First-principles data

| compound | symmetry | theory | formation energy [eV per atom] | lab value |
|---|---|---|---|---|
| Mg2Ga2PN5 | Cc | r2SCAN+rVV10 | -0.98 | - |
| SnSe3 | P1 | r2SCAN+rVV10 | -0.31 | - |
| monoclinic Mg$_2$B$_5$ (magnesium boride) | #12 | r2SCAN | -0.01 | - |
| orthorhombic InTiIrO$_5$ (indium titanium iridium oxide) | #19 | r2SCAN+U | -2.03 | - |
| rhombohedral BiSbSe$_4$ | #166 | r2SCAN+rVV10 | -0.17 | - |
| tetragonal intermetallic TiTaBi$_2$ | #129 | r2SCAN+rVV10 | -0.01 | - |
| orthorhombic AlO(NO$_3$) | #61 | r2SCAN+rVV10 | -1.53 | - |
| Zn2SnSb2 | C2/m | r2SCAN+rVV10 | -0.04 | - |
| Be2CON2 | Pmc21 | r2SCAN+rVV10 | -1.42 | - |
| tetragonal ScNbO$_4$ (scandium niobium oxide) | #109 | r2SCAN | -3.32 | - |
| orthorhombic Mo$_3$CrC$_3$ (molybdenum chromium carbide) | #31 | r2SCAN | -0.08 | - |
| BaFe2S4 | Cccm | r2SCAN | -1.18 | - |
| triclinic (ClO$_2$F)$_2$·HF | #1 | r2SCAN+rVV10 | -0.57 | - |
| cubic SrY$_6$HfN$_8$ (strontium yttrium hafnium nitride) | #225 | r2SCAN | -1.86 | - |
| orthorhombic ZnGeO$_2$ | #29 | r2SCAN | -1.49 | - |
| zinc-blende MnSe | F-43m | r2SCAN | -0.94 | MnSe (Fm-3m): formation enthalpy -172 kJ/mol |